r²SCAN gives the Si–Y complex (Si_Al–Y_Al) in wurtzite AlN (q = -1) (remark: such values missed their lab check) a N 1s binding energy shift relative to defect-free bulk in the initial-state approximation (single atom 3.4 Å from the defect centre) of -0.79 eV, a N 1s binding energy shift relative to defect-free bulk in the initial-state approximation (single atom 3.5 Å from the defect centre) of -1.11 eV and a N 1s binding energy shift relative to defect-free bulk in the initial-state approximation (single atom 4.3 Å from the defect centre) of -0.62 eV. r²SCAN gives B-site Sc (Sc_B) in BN (F-43m) (q = 0) (remark: such values missed their lab check) a mean initial-state N 1s binding energy shift of 4 atoms at 1.9 Å from the defect centre, relative to the pristine crystal of -1.13 eV and a mean initial-state N 1s binding energy shift of 4 atoms at 3.0 Å from the defect centre, relative to the pristine crystal of 0.14 eV.